Task: estimate the r2SCAN-L result for a neutral silicon vacancy (next to 2 Ge and 2 Si) in Ge2SiC (Pm) (supercell of 24 atoms) (remark: doubtful: the average over energy may be far from the value at the Fermi level itself, and can even change the other way).
Answer: density of states within about 0.4 eV of the Fermi level 0.131 states/eV per atom

Q: What does HSE06 hybrid DFT give for germanium-site molybdenum in half-Heusler TiPtGe (F-43m) (1 of 8 replaced)?
A: The calculated widest gap near the Fermi level is 1.032 eV, the calculated gap between filled and empty levels is 1.032 eV, the net spin moment of the cell is 2 μB and the largest spin moment on one atom is 1.361 μB.

Task: estimate the DFT (PBEsol) result for a neutral aluminum vacancy (next to 11 Al and 1 Ge) in Al8Ge (I4/mmm) (supercell of 27 atoms) (remark: doubtful).
Answer: density of states within about 0.4 eV of the Fermi level 0.422 states/eV per atom

Q: What does r2SCAN+rVV10 give for neutral interstitial hydrogen in ScGa3Al3N7 (Cm) (42-atom supercell, referenced to the pure elements) (remark: doubtful: it includes the strain energy of another functional's geometry)?
A: The defect formation energy is 2.4 eV.